Calculated properties

Calculations on GaAlIn2PAs3 [Pmm2] with SevenNet-l3i5+D3(BJ) (machine-learned potential) yield a formation energy referenced to the Pmm2 phases of GaAl3PAs3 and GaIn3PAs3 of 4.307 meV atom⁻¹.